DFT results

YIr3Sn2 (P6mm, No. 183) | r2SCAN meta-GGA | modulus of rigidity: 78 GPa | elastic modulus: 199 GPa
YScCu2 (Fm-3m, No. 225) | r2SCAN meta-GGA | modulus of rigidity: 33 GPa | elastic modulus: 88 GPa
ThGe (P63/mmc, No. 194) | r2SCAN meta-GGA | modulus of rigidity: 38 GPa | elastic modulus: 98 GPa
Sc2TaAlC2 (P63/mmc) | r2SCAN meta-GGA | modulus of rigidity: 100 GPa | elastic modulus: 242 GPa
KTaO2 (P63/mmc, No. 194) | r2SCAN meta-GGA | modulus of rigidity: 104 GPa | elastic modulus: 258 GPa
Cs11Sb3O13 (Pm, No. 6) | r2SCAN meta-GGA | modulus of rigidity: 6 GPa | elastic modulus: 15 GPa
MgV2N3 (Cm) | r2SCAN meta-GGA | modulus of rigidity: 187 GPa | elastic modulus: 443 GPa
VFePt2 (P4/mmm) | r2SCAN meta-GGA | modulus of rigidity: 120 GPa | elastic modulus: 309 GPa
WO3 (tungsten(VI) oxide) (Amm2, No. 38) | r2SCAN meta-GGA | modulus of rigidity: 69 GPa | elastic modulus: 182 GPa
Be2AlCN (P63cm, No. 185) | r2SCAN meta-GGA | modulus of rigidity: 129 GPa | elastic modulus: 313 GPa
TiRh4SnBi2 (I4/mmm, No. 139) | r2SCAN meta-GGA | modulus of rigidity: 22 GPa | elastic modulus: 61 GPa
VW2Ga2B4 (Immm, No. 71) | r2SCAN meta-GGA | modulus of rigidity: 159 GPa | elastic modulus: 394 GPa